Computed values

* MgGa2Ge2O8 (space group P21/c): DFT (r2SCAN) density-of-states mass of the electrons 0.36 mₑ, electron mass in the lightest direction 0.34 mₑ, electron mass in the heaviest direction 0.38 mₑ, electrons' distance to the next band at their edge 2.69 eV, density-of-states mass of the holes 8.82 mₑ, hole mass in the lightest direction 4.39 mₑ
* double perovskite La<sub>2</sub>FeCrO<sub>6</sub> (space group #148): r²SCAN+U density-of-states mass of the electrons 9.22 mₑ, electrons' least distance to the next band, among the states near their edge 0.00 eV, electron mass in the lightest direction 4.41 mₑ, electron mass in the heaviest direction 4.42 mₑ, electrons' distance to the next band at their edge 0.22 eV, density-of-states mass of the holes 6.21 mₑ
* AuCl (space group #138): DFT (r2SCAN) density-of-states mass of the electrons 1.36 mₑ, electron mass in the lightest direction 1.08 mₑ, electron mass in the heaviest direction 1.46 mₑ, electrons' distance to the next band at their edge 1.20 eV, density-of-states mass of the holes 3.67 mₑ, hole mass in the lightest direction 0.50 mₑ
* Mg2CdAs2 (space group P-3m1): r²SCAN+rVV10 density-of-states mass of the electrons 0.75 mₑ, electron mass in the lightest direction 0.17 mₑ, electron mass in the heaviest direction 0.23 mₑ, electrons' distance to the next band at their edge 1.81 eV, density-of-states mass of the holes 1.96 mₑ, hole mass in the lightest direction 0.17 mₑ
* TlSe-type TlInS2 (space group I4/mcm): r²SCAN+rVV10 density-of-states mass of the electrons 0.42 mₑ, electron mass in the lightest direction 0.27 mₑ, electron mass in the heaviest direction 0.55 mₑ, electrons' distance to the next band at their edge 2.10 eV, density-of-states mass of the holes 0.69 mₑ, hole mass in the lightest direction 0.43 mₑ
* LiSrAs (space group #62): r²SCAN+rVV10 density-of-states mass of the electrons 0.653 mₑ, electron mass in the lightest direction 0.23 mₑ, electron mass in the heaviest direction 1.316 mₑ, electrons' distance to the next band at their edge 0.48 eV, density-of-states mass of the holes 0.553 mₑ, hole mass in the lightest direction 0.274 mₑ
* CdZrBr<sub>6</sub> (space group #163): r²SCAN+D4 density-of-states mass of the electrons 2.73 mₑ, electrons' least distance to the next band, among the states near their edge 0.00 eV, electron mass in the lightest direction 1.62 mₑ, electron mass in the heaviest direction 20.56 mₑ, electrons' distance to the next band at their edge 0.05 eV, density-of-states mass of the holes 12.12 mₑ
* CsCr2NS2 (space group Pmm2): r²SCAN+rVV10 density-of-states mass of the electrons 3.17 mₑ, electron mass in the lightest direction 0.69 mₑ, electron mass in the heaviest direction 3.27 mₑ, electrons' distance to the next band at their edge 0.76 eV, density-of-states mass of the holes 7.03 mₑ, hole mass in the lightest direction 3.51 mₑ
* CdIn2Se4 (space group P-42m): r²SCAN+rVV10 density-of-states mass of the electrons 0.15 mₑ, electron mass in the lightest direction 0.15 mₑ, electron mass in the heaviest direction 0.17 mₑ, electrons' distance to the next band at their edge 1.42 eV, density-of-states mass of the holes 3.59 mₑ, hole mass in the lightest direction 0.82 mₑ; vs expt.: electron mass = 0.15 m_e (α, 300 K, thermoelectric power)
* In<sub>3</sub>VSe<sub>4</sub> (space group #217): DFT (r2SCAN) density-of-states mass of the electrons 5.099 mₑ, electron mass in the lightest direction 1.66 mₑ, electron mass in the heaviest direction 1.66 mₑ, electrons' distance to the next band at their edge 0.26 eV, density-of-states mass of the holes 6.59 mₑ, hole mass in the lightest direction 2.017 mₑ
* La2MnPdO6 (space group R-3): DFT (r2SCAN) density-of-states mass of the electrons 3.16 mₑ, electron mass in the lightest direction 0.72 mₑ, electron mass in the heaviest direction 0.90 mₑ, electrons' distance to the next band at their edge 0.00 eV, density-of-states mass of the holes 1.59 mₑ, hole mass in the lightest direction 0.52 mₑ
* BiRhTe (space group #198): DFT (r2SCAN) density-of-states mass of the electrons 2.84 mₑ, electron mass in the lightest direction in r2SCAN 1.18 mₑ, electron mass in the heaviest direction in r2SCAN 1.18 mₑ, electrons' distance to the next band at their edge 0.04 eV, density-of-states mass of the holes 1.54 mₑ, hole mass in the lightest direction 0.29 mₑ
* BaSnS<sub>2</sub> (space group #14): r²SCAN+rVV10 density-of-states mass of the electrons 0.70 mₑ, electron mass in the lightest direction 0.22 mₑ, electron mass in the heaviest direction 0.95 mₑ, electrons' distance to the next band at their edge 0.57 eV, density-of-states mass of the holes 0.85 mₑ, hole mass in the lightest direction 0.36 mₑ
* Li<sub>5</sub>PaO<sub>5</sub> (space group #12): DFT (r2SCAN) density-of-states mass of the electrons 6.24 mₑ, electron mass in the lightest direction 1.95 mₑ, electron mass in the heaviest direction 19.57 mₑ, electrons' distance to the next band at their edge 0.75 eV, density-of-states mass of the holes 2.66 mₑ, hole mass in the lightest direction 1.23 mₑ
* Sb2OSeS (space group C2/m): r²SCAN+D4 density-of-states mass of the electrons 0.76 mₑ, electrons' least distance to the next band, among the states near their edge 0.37 eV, electron mass in the lightest direction 0.14 mₑ, electron mass in the heaviest direction 2.98 mₑ, electrons' distance to the next band at their edge 0.56 eV, density-of-states mass of the holes 2.68 mₑ
* Cu<sub>4</sub>TiTe<sub>4</sub> (space group #215): r²SCAN+rVV10 density-of-states mass of the electrons 11.63 mₑ, electron mass in the lightest direction 2.76 mₑ, electron mass in the heaviest direction 2.76 mₑ, electrons' distance to the next band at their edge 0.05 eV, density-of-states mass of the holes 3.78 mₑ, hole mass in the lightest direction 0.81 mₑ